Simulation summary

We ran r²SCAN on LaNiCuIn5 [Imm2] (remark: metallic, and in good metals electrons carry most of the heat) and found that its ratio of bulk to shear moduli (K/G) is 2.19, its longitudinal acoustic velocity is 3.91 km/s, its transverse wave speed cT is 2.09 km/s, its average sound velocity is 2.33 km/s, its Debye temperature is 248 K and its lower limit of lattice thermal conductivity is 0.58 W/m-K.